Calculated properties

## chalcopyrite InLiS₂ (I4̄2d)
revPBE results
E_form: -0.9 eV atom⁻¹

## Mo₃S₈W (Pmm2)
PBE results
remark: doubtful: it includes the strain energy of another functional's geometry
E_form: -0.9 eV atom⁻¹

## CuLuS₂ (P3m1)
PET-OMAD-S (machine-learned potential) results
E_form: -1.3 eV atom⁻¹

## O₆Pb₂TiZr (Cm)
vdW-DF2 results
E_form: -2.7 eV atom⁻¹

## CoFe₂Ni (P2/m)
SCAN results
remark: doubtful: it includes the strain energy of another functional's geometry
E_form: 0.0 eV atom⁻¹

## VPd2Te4Se2 (P3m1)
PBE results
remark: doubtful: it includes the strain energy of another functional's geometry
E_form: -0.2 eV atom⁻¹

## Ti3SiO8 (Cmmm)
r2SCAN results
remark: doubtful: it includes the strain energy of another functional's geometry
E_form: -3.2 eV atom⁻¹

## zinc-blende GeSi
PET-OMAD-S (machine-learned potential) results
E_form: 0.0 eV atom⁻¹

## MgPdTe₄ (P2₁/c)
LDA results
remark: doubtful: it includes the strain energy of another functional's geometry
E_form: -0.4 eV atom⁻¹

## Cs₂Fe₂O₇Ru₂ (P1̄)
PBE+U results
E_form: -1.3 eV atom⁻¹

## ZrH2 (I41/amd)
PBE results
E_form: -0.2 eV atom⁻¹
measured: ZrH2 (I4/mmm): formation enthalpy = -39 kcal/mol (298 K)

## Hf6TaNbC8 (C2/m)
PBEsol results
E_form: -0.9 eV atom⁻¹

## AgCo₂ (P3̄m1)
PBEsol results
remark: doubtful: it includes the strain energy of another functional's geometry
E_form: 0.3 eV atom⁻¹

## LaNaO₆Zr₂ (Cmmm)
MACE-MPA-0 (machine-learned potential) results
E_form: -3.2 eV atom⁻¹

## GaGd₃Ni₂Pd₆ (P6₃/mmc)
PBE+U results
E_form: -0.7 eV atom⁻¹

## B₄Fe₉Ir₃ (Pm)
PBE results
E_form: -0.2 eV atom⁻¹